LiRuF6 (R-3, No. 148) / M11 / net magnetic moment μ: 0.4 Bohr magnetons per atom
B6As5N (P31m, No. 157) / PBEsol / effective mass of electrons: 0.33 m0
Rb2AlH5 (P4/mmm, No. 123) / LDA / C13: 14.68 GPa / C33: 66.76 GPa / C44: 23.29 GPa / ν_VRH: 0.199 / longitudinal wave velocity of the polycrystalline aggregate: 4.266 km/s / speed of sound (shear waves, polycrystal): 2.615 km/s
AlNbO4 (P2/c, No. 13) / r²SCAN / atomic volume: 10 Å³/atom
Sr8RuIr3 (Pm-3m), +2% uniaxial strain along [111], other dimensions held / TM / energy difference ΔE with respect to the unstrained lattice: 1.629 meV/atom / uniaxial stress (tension positive): 0.946 GPa
LaInAl2N4 (I-4, No. 82), same cell size and shape as YInAl2N4 / DD-r2SCANH / calculated band gap E_g: 2.6 eV
La2Ga2O2Se3S (Pmc21) / r²SCAN / ΔE_f: -2.1 eV/atom
HfInSeS (R3m) / LDA / N(E) within ~0.2 eV of E_F: 0.426 states/eV per atom / ⟨v_F⟩: 4.953 10⁵ m/s
Ga3N2As (I-4m2, No. 119) / LDA / atomic volume: 14 Å³/atom
PdSn2 (Fm-3m, No. 225), +3% uniaxial deformation along [001], cell otherwise fixed / r²SCAN / lowest q = 0 optical phonon frequency ν_opt (minus sign if imaginary): 109.9 cm⁻¹
Pd4AgGaP (P4/mmm, No. 123) / r2SCAN-L / calculated band gap E_g: 0.0 eV
TiNBr (R-3m, No. 166) / MGGAC / calculated band gap E_g: 0.9 eV